Calculations on interstitial Ag in β-Si3N4 in P63/m (net spin 0 μB at charge -1 and 1 μB at charge -2) with DD-r²SCAN (remark: one charge is never the lowest (negative U); such values missed their lab check) yield an E_abs for electron photoemission to the conduction band from q = -2 (vertical) of 2.53 eV and a vertical photoluminescence energy for hole capture at charge -2 of 4.42 eV.
With hybrid DFT (HSE06), we obtain for the complex formed by hydrogen at an interstitial site and substitutional fluorine on the oxygen site in monoclinic HfO₂ (O site surrounded by 3 Hf atoms averaging 2.08 Å away, m_tot(q = 0) = 0 μB, m_tot(q = -1) = 1 μB) (remark: one charge is never the lowest (negative U); such energies were too low in their lab check) an E_abs for electron photoemission to the conduction band from q = -1 (vertical) of 1.09 eV.
Calculations on Co on Zr's site in monoclinic ZrO2 in P21/c (net spin 5 μB at charge +2 and 4 μB at charge +1) with DFT (r2SCAN) (remark: the same atoms are lower as another defect; the spin is unsure; one charge would lose its carrier to a band; the host also self-traps holes; such energies were too low in their lab check) yield a vertical optical ionization energy, hole to the valence band, initial charge state +2 of 0.67 eV.
With HISS, we obtain for substitutional germanium on the silicon site in α-quartz SiO₂ in P3₂21, trigonal (net spin moment: 0 μB for charge 0, 1 μB for charge -1) (remark: the same atoms are lower as another defect; such values missed their lab check) an E_abs for electron photoemission to the conduction band from q = -1 (vertical) of 3.83 eV and a vertical photoluminescence energy for hole capture at charge -1 of 5.15 eV.
Calculations on the carbon–vacancy pair in Si (net spin moment: 1 μB for charge -1, 0 μB for charge -2) with DD-r²SCAN (remark: the spin is unsure; a lower electronic state was found; such values missed their lab check) yield an E_abs for electron photoemission to the conduction band from q = -2 (vertical) of 0.40 eV and a vertical photoluminescence energy for hole capture at charge -2 of 0.75 eV.
Calculations on substitutional sulfur on the silicon site in 4H-SiC in P6₃mc, hexagonal (quasi-cubic (k) Si site, total magnetic moment 0 μB for q = 0 and 1 μB for q = -1, metastable configuration for q = 0) with DD-r²SCAN (remark: such values missed their lab check) yield an E_abs for electron photoemission to the conduction band from q = -1 (vertical) of 1.08 eV, a vertical photoluminescence energy for hole capture at charge -1 of 2.42 eV and a vertical optical ionization energy, hole to the valence band, initial charge state 0 of 3.46 eV.
Calculations on substitutional gallium on the aluminum site in alpha-Al₂O₃ in R3̄c, rhombohedral (net spin moment: 1 μB for charge -1, 0 μB for charge -2) with DFT (r2SCAN) (remark: one charge is never the lowest (negative U); such energies were too low in their lab check) yield an E_abs for electron photoemission to the conduction band from q = -2 (vertical) of 2.36 eV and a vertical photoluminescence energy for hole capture at charge -2 of 4.79 eV.